Calculated properties

compound & system & method & remark & result \\
\hline
shorted capacitor of wurtzite Al0.67Sc0.33N (0001) on Pt(111) and under Ti-ended TiN(111) & 8 cation planes thick, ordered alloy with zigzag chains of the rarer cation, fcc Pt and rock-salt TiN strained to fit the film, abrupt single-domain model, at the top electrode & TASK on r2SCAN+rVV10 geometries & the same calculation in r2SCAN+rVV10 missed its lab check; the top electrode is strained by up to 5.6%; includes any change in the interface's bonding & change in electron Schottky barrier height on polarization reversal (P away from minus toward the electrode) -1.16 eV \\
interstitial O near the interface of amorphous Al2O3 on amorphous InGa3Zn2O8 & 2.9 Å into the amorphous Al2O3 from interface 2, bonded to 2 O at charge +2, bonded to 3 Al at charge -2 & HSE & one site in one model; a metastable level; the glass itself may hold the carrier; this method missed its lab check; includes rebonding & mass-weighted distortion ΔQ (0/-1) 5.4 amu^½ Å \\